DFT results

Calculations on Zr2PtS6 (P-31m, #162) (biaxially strained by +2% in the (0001) plane) with vdW-DF3-opt1 yield an E_strain of 6.198 meV/atom and an avg. in-plane stress (+ = tension) of 2.336 GPa.
With DFT-PBEsol, we obtain for K2SiAsP (Ima2) (-0.8% uniaxial strain along [001]) an E_strain of 0.190 meV/atom and an applied uniaxial stress (σ > 0 for tension) of -0.256 GPa.
With PET-OMat-S (machine-learned potential), we obtain for ordered Sn1.5GeSi0.5N4 (R3m, #160) (-0.5% uniaxial strain parallel to [1-100]) an E_strain of 0.308 meV/atom and an applied uniaxial stress (σ > 0 for tension) of -1.688 GPa.
Calculations on Ti2Cu3 (I4/mmm, #139) (shear strain of +0.75% between the [001] and [100] directions) with PET-OMat-S (machine-learned potential) yield an E_strain of 0.183 meV/atom and a shearing stress of 0.558 GPa.
Calculations on CsRbIrCl4Br2 (I-4m2, #119) (biaxially strained by +2.4% in the (001) plane) with MACE-MPA-0 (machine-learned potential) yield an E_strain of 1.986 meV/atom and an avg. in-plane stress (+ = tension) of 0.385 GPa.
With DFT-r2SCAN, we obtain for Hf6RhPb2 (P-62m, #189) (uniaxially strained by +2% along [0001], zero transverse strain) (remark: doubtful) an E_strain of 4.016 meV/atom.
With PET-OMAD-S (machine-learned potential), we obtain for indium orthotantalate (Cmcm, #63) (biaxially strained by -2.4% in the (001) plane) an E_strain of 8.478 meV/atom and an avg. in-plane stress (+ = tension) of -3.808 GPa.
Calculations on Pd4Ag (R-3m, #166) (+1% uniaxial strain parallel to [11-20]) with PET-OMAD-S (machine-learned potential) yield an E_strain of 0.490 meV/atom and an applied uniaxial stress (σ > 0 for tension) of 1.025 GPa.
With MEAM (force field), we obtain for CoNi7 (Fm-3m, #225) (biaxially strained by -1.5% in the (001) plane) an E_strain of 4.064 meV/atom and an avg. in-plane stress (+ = tension) of -4.070 GPa.
With PET-OMat-S+D3(BJ) (machine-learned potential), we obtain for TeBr (C2/m, #12) (shear strain of +3.38% between the [010] and [100] directions) an E_strain of 2.008 meV/atom and a shearing stress of 0.590 GPa.
Calculations on Li2HCl (R-3m, #166) (+3% equibiaxial strain in (0001), other strain components zero) with vdW-DF-cx yield an E_strain of 5.857 meV/atom and an avg. in-plane stress (+ = tension) of 2.321 GPa.
Calculations on AgCu (P21/m, #11) (+0.75% uniaxial strain parallel to [001]) with EAM (force field) yield an E_strain of 0.203 meV/atom and an applied uniaxial stress (σ > 0 for tension) of 0.591 GPa.
Calculations on LaIrSbO6 (P312, #149) (biaxially strained by -3% in the (0001) plane) with MACE-MPA-0 (machine-learned potential) yield an E_strain of 15.51 meV/atom and an avg. in-plane stress (+ = tension) of -5.963 GPa.
With PET-OMAD-S (machine-learned potential), we obtain for TaMoRu2Ni2Si6 (Cm, #8) (+1% uniaxial strain parallel to [001]) an E_strain of 0.504 meV/atom and an applied uniaxial stress (σ > 0 for tension) of 1.064 GPa.
Calculations on Cd3CaO4 (Cmmm, #65) (biaxially strained by +1% in the (001) plane) with DFT-r2SCAN yield an E_strain of 1.765 meV/atom and an avg. in-plane stress (+ = tension) of 2.219 GPa.
Calculations on Nb4V2Mo3 (P-3m1) (+1% biaxial strain in the (0001) plane) with DFT-PBEsol (remark: doubtful) yield an E_strain of 2.252 meV/atom.